Computed values

We ran r²SCAN on Cs₂AgRhF₆ (space group Fm3̄m, No. 225) and found that its ε_∞ (r2SCAN) is 3.25.
We ran r²SCAN on TlBa₂Nb₃O₁₀ (space group P4/mmm, No. 123) and found that its ε_∞ (r2SCAN) is 4.77.
When ZnGa₂TiN₄ (space group P4̄2m, No. 111) is calculated with r²SCAN, the ε_∞ (r2SCAN) is 6.34.
We ran r²SCAN on Li₂MgH₄ (space group I4/mmm, No. 139) and found that its ε_∞ (r2SCAN) is 3.52.
When Pb₂BrCl₃ (space group Pmc2₁, No. 26) is calculated with r²SCAN, the ε_∞ (r2SCAN) is 5.05.
We ran r²SCAN on NaLiSiO₃ (space group Cc, No. 9) and found that its ε_∞ (r2SCAN) is 2.45.
When Cd₃AsBr₃ (space group Pm, No. 6) is calculated with r²SCAN, the ε_∞ (r2SCAN) is 5.02.
We ran r²SCAN on Li₂MgI₄ (space group I4̄2m, No. 121) and found that its ε_∞ (r2SCAN) is 3.21.
When SrGe₂S₅ (space group Fd3̄m, No. 227) is calculated with r²SCAN, the ε_∞ (r2SCAN) is 4.87.
When petedunnite (CaZnSi₂O₆) is calculated with r²SCAN, the ε_∞ (r2SCAN) is 3.06.
When LiH (space group P6₃/mmc, No. 194) is calculated with r²SCAN, the ε_∞ (r2SCAN) is 3.26. Experiment gives LiH (Fm-3m) an electronic permittivity of 3.6 (table mostly at 300 K).
When AgHg(CO₃)F (space group P1, No. 1) is calculated with r²SCAN, the ε_∞ (r2SCAN) is 3.81.
We ran r²SCAN on Sr₃Sc₂O₅I₂ (space group Cmcm, No. 63) and found that its ε_∞ (r2SCAN) is 4.00.
When GeF2 (space group P212121) is calculated with r²SCAN, the ε_∞ (r2SCAN) is 2.90.
We ran r²SCAN on RbSrSb (space group P4/nmm, No. 129) and found that its ε_∞ (r2SCAN) is 5.37.
When Ba₃SnS₄ (space group R3m, No. 160) is calculated with r²SCAN, the ε_∞ (r2SCAN) is 5.25.